First-principles data

Q: What does r2SCAN+rVV10 give for C18H13F3INO2 (P-1)?
A: The N 2p orbital occupancy per atom is 3.4, the mean energy of the filled nitrogen 2p states measured from the valence band edge is -3.84 eV, the I 5p orbital occupancy per atom is 4.9, the mean energy of the filled iodine 5p states measured from the valence band edge is -1.68 eV, the F 2p orbital occupancy per atom is 5.1 and the mean energy of the filled fluorine 2p states measured from the valence band edge is -6.47 eV.

Task: estimate the r2SCAN result for the Mg-Ni-Cu compound Mg6Ni5Cu (Cmmm).
Answer: Ni 3d orbital occupancy per atom 9.1, DOS-weighted average of E − EF over occupied Ni 3d states -1.69 eV, Cu 3d orbital occupancy per atom 9.9 and DOS-weighted average of E − EF over occupied Cu 3d states -3.33 eV

Q: What does r2SCAN+rVV10 give for LaY2ScTe4 (lanthanum yttrium scandium telluride) (P2/m)?
A: The Te 5s orbital occupancy per atom is 1.6, the DOS-weighted average of E − EF over occupied Te 5s states is -12.76 eV, the Te 5p orbital occupancy per atom is 4.5 and the DOS-weighted average of E − EF over occupied Te 5p states is -4.48 eV.

Task: estimate the r2SCAN+rVV10 result for Cu2TeI4 (I4/m).
Answer: Cu 3d orbital occupancy per atom 9.8, mean energy of the filled copper 3d states measured from the valence band edge -1.36 eV, Te 5s orbital occupancy per atom 2.0, mean energy of the filled tellurium 5s states measured from the valence band edge -10.87 eV, Te 5p orbital occupancy per atom 3.8 and mean energy of the filled tellurium 5p states measured from the valence band edge -2.61 eV

Q: What does r2SCAN+rVV10 give for Cs2TaCl6 (Fm-3m)?
A: The Cs 5p orbital occupancy per atom is 6.0, the mean energy of the filled cesium 5p states measured from the valence band edge is -8.82 eV, the Ta 5d orbital occupancy per atom is 3.4, the Cl 3p orbital occupancy per atom is 5.5 and the mean energy of the filled chlorine 3p states measured from the valence band edge is -4.46 eV.

Task: estimate the r2SCAN result for MnPaO5 (manganese protactinium oxide) (C2/c).
Answer: Mn 3d orbital occupancy per atom 4.7, DOS-weighted average of E − EF over occupied Mn 3d states -3.46 eV, Pa 6d orbital occupancy per atom 1.5, DOS-weighted average of E − EF over occupied Pa 6d states -3.15 eV, Pa 5f orbital occupancy per atom 1.5 and DOS-weighted average of E − EF over occupied Pa 5f states -1.90 eV

Q: What does r2SCAN give for BaSb2B4O12 (C2/c)?
A: The Ba 5p orbital occupancy per atom is 6.0, the mean energy of the filled barium 5p states measured from the valence band edge is -10.00 eV, the Sb 5s orbital occupancy per atom is 0.7, the mean energy of the filled antimony 5s states measured from the valence band edge is -8.55 eV, the Sb 5p orbital occupancy per atom is 1.1 and the mean energy of the filled antimony 5p states measured from the valence band edge is -5.15 eV.

Task: estimate the r2SCAN result for TaNiIrAl (F-43m).
Answer: Ta 5d orbital occupancy per atom 4.0, DOS-weighted average of E − EF over occupied Ta 5d states -3.72 eV, Ni 3d orbital occupancy per atom 8.9, DOS-weighted average of E − EF over occupied Ni 3d states -2.29 eV, Ir 5d orbital occupancy per atom 8.0 and DOS-weighted average of E − EF over occupied Ir 5d states -4.09 eV